First-principles data

| Formula | Space group | Theory | Calculated energy gap [eV] |
|---|---|---|---|
| Mg4HfTe6 | P-31m | hybrid DFT (HSE06) | 1.3 |